Simulation summary

Q: What does PBEsol with spin–orbit coupling + Landauer transport give for the fluorine-containing Σ = 3 (111)[1-10] symmetrical tilt (coherent twin) boundary in face-centred cubic Ir (substitutional solute on the Ir site, 5.21 atoms nm⁻²) (remark: the same calculation in r2SCAN missed its lab check on pure metals' clean boundaries; may not be converged)?
A: The change in specific resistance relative to the clean grain boundary is 0.568 fΩ m², the specific resistance is 0.705 fΩ m², the mean electron reflectivity is 56.1 % and the area-normalized Landauer conductance is 0.7959 ×10¹⁵ S/m².